DFT results

compound  space group  case  theory  remark  result
La2IrGe3  Fmmm  Fe at the Ir position, 1 in 4  HSE  doubtful  substitution energy 1.6 eV
Al6As5Sb  Pm  neutral Al vacancy (site 2 of 6), 24-atom cell  r²SCAN  -  mean outward shift of the defect site's first shell of neighbours -0.037 Å; largest shift of a host atom 0.188 Å
CoAg3Zn4(110) surface  P4/mmm  4.0 Å film  HSE  -  work function 4.1 eV
In3SbTe6  P21/m  Pb substituting for Sb, 1 in 4  r²SCAN+D3(BJ)  -  substitution energy -0.7 eV